Task: estimate the r²SCAN on HSE06 geometries result for As replacing N in w-AlN (charge +1, spin 1/2, about C3v symmetry, nucleus: Al with 3 N at 1.85 to 1.86 Å and 1 As at 2.47 Å, 2.47 Å from the atom with the most spin).
Answer: quadrupole coupling constant CQ(²⁷Al) 17.7 MHz and Voronoi spin population of the atom 0.071 electrons

Task: estimate the r²SCAN on HSE06 geometries result for C on O's site next to N on O's site in α-Al2O3 (space group R-3c) (charge +1, spin 1, about C1 symmetry, nucleus: Al with 5 O at 1.86 to 1.98 Å and 1 N at 1.96 Å, 2.76 Å from the atom with the most spin) (remark: the ground state is unsure).
Answer: quadrupole coupling constant CQ(²⁷Al) 3.19 MHz and Voronoi spin population of the atom 0.027 electrons